TaMo (I4/mmm), Zr(Ta) (8-fold site), 1 in 16
functional: DFT (r2SCAN)
density of states within about 0.4 eV of the Fermi energy: 0.678 states/eV per atom